With r2SCAN, we obtain for CaSnSi2O7 in C2 an avg. NN distance at the Sn site (6 neighbors) of 2.063 angstrom.

With r2SCAN, we obtain for TiGeTe4 in P21212 (remark: doubtful: the cell and its end members may not have kept one structure) a mixing enthalpy with respect to Pbcn GeTe2 and Pbcn TiTe2 of 24.98 meV per atom.

Calculations on TiCoPtGa in I-4m2 with MACE-MPA-0 (machine-learned potential) yield a wavenumber of the lowest-lying optical phonon at the Brillouin zone centre (negative if imaginary) of 104.5 cm^-1.

Calculations on TaTiSi2C4 in P3m1 with PBEsol yield a N(E) within ~0.2 eV of EF of 0.294 states/eV per atom, a polycrystalline shear modulus in the Voigt-Reuss-Hill approximation of 78.54 GPa, a Young's modulus (Voigt–Reuss–Hill average) of 208.4 GPa, an elastic modulus C11 of 356.1 GPa, an elastic modulus C12 of 118.8 GPa and an elastic modulus C13 of 122.8 GPa.

With SG4, we obtain for Zr6RhSn in Pm-3 a calculated band gap Eg of 0.00 eV.

Calculations on Cu2HgPbS4 in I-42m with PBEsol yield a N(E) within ~0.2 eV of EF of 0.295 states/eV per atom, a polycrystalline shear modulus in the Voigt-Reuss-Hill approximation of 20.18 GPa, a Young's modulus (Voigt–Reuss–Hill average) of 55.13 GPa, an elastic modulus C11 of 84.55 GPa, an elastic modulus C12 of 60.39 GPa and an elastic modulus C13 of 60.45 GPa.

With r²SCAN+SOC, we obtain for Zr2Zn3In in Pmm2 a N(E) within ~0.2 eV of EF of 0.476 states/eV per atom.

With PBEsol, we obtain for LaY2Sn in P4/mmm (remark: doubtful) an average vF of 3.000 10⁵ m/s.

Calculations on BaCu2Al in R-3m with PBEsol yield a N(E) within ~0.2 eV of EF of 0.547 states/eV per atom, an average vF of 5.401 10⁵ m/s, a ħω_p (directional average) of 5.066 eV, an in-plane Drude plasma frequency of 5.884 eV, a c-axis Drude plasma frequency of 2.782 eV and a directionally averaged resistivity–mean free path product of 13.92 10⁻¹⁶ Ω m².

With r2SCAN, we obtain for FeRu3Cu2Al6 in I4mm an E_f of -0.52 eV/atom.

Calculations on WPt3 in Pmmm with SG4 yield an E_f of -0.26 eV/atom.

Calculations on Mn2Pt3 in I4/mmm with LDA (remark: not the ground state; doubtful: it relaxed to a cell whose proportions differ from the given one's by over 8%) yield a mean atomic volume of 13.2 Å^3/atom.

With optPBE-vdW, we obtain for HgZnSSe in R3m (biaxial ε∥ = -0.5%, (0001) plane) (remark: without LO-TO splitting) an ω_max(Γ) of 273 cm^-1.

Calculations on VAg2 in Cmcm with HSE06 (remark: not the ground state; doubtful: the cell isn't fully relaxed) yield a mean atomic volume of 17.7 Å^3/atom.

With PBEsol, we obtain for Pd4Te in P-421c an elastic modulus C33 of 166.2 GPa, an elastic modulus C44 of 37.73 GPa, a largest normal-mode wavenumber at the simulation cell's Brillouin-zone center of 228.4 cm^-1, an isotropic Poisson ratio (VRH) of 0.407, an aggregate compressional wave velocity VP of 4.236 km/s and a shear sound speed (polycrystalline) of 1.674 km/s.

With r2SCAN, we obtain for Ga3AlP3Sb in R3m a calculated direct band gap of 0.241 eV.